When GaHf$_2$Sb$_3$ (P$\bar{4}$m2, tetragonal) is calculated with r2SCAN, the magnetic moment per atom is 0.0 μB/atom. We ran r2SCAN on Sn$_3$AlSrCs$_3$ (Cmc2$_1$, orthorhombic) and found that its magnetic moment per atom is 0.0 μB/atom. When perovskite sodium nickel fluoride is calculated with r2SCAN, the magnetic moment per atom is 0.0 μB/atom. Experiment gives NaNiF3 (phase not stated) a saturation moment per atom of 0.0118 μB (in a saturating field, 77 K, weak ferromagnetic moment of canted antiferromagnet). We ran r2SCAN on Be$_3$Co (I4/mmm, tetragonal) and found that its magnetic moment per atom is 0.2 μB/atom. We ran r2SCAN on Hf2Mn3Si (P63/mmc) and found that its magnetic moment per atom is 0.2 μB/atom. When Al$_3$BeB$_5$ (P$\bar{6}$2m, hexagonal) is calculated with PBE, the magnetic moment per atom is 0.0 μB/atom. When wurtz-stannite FeCu$_2$SiS$_4$ is calculated with r2SCAN, the magnetic moment per atom is 0.0 μB/atom. We ran r2SCAN on PmRh6BBi (F-43m) (remark: 4f moments left out) and found that its magnetic moment per atom is 0.0 μB/atom.